Calculated properties

Formula	Symmetry	Theory	Formation energy per atom [eV atom⁻¹]
ordered HgTe₀.₇₅Se₀.₂₅	P-43m, No. 215	PET-MAD-S 1.6+D3(BJ) (machine-learned potential)	-0.2
Sr₃Zr₂Nb₂O₁₂	R-3m, No. 166	PBEsol	-3.2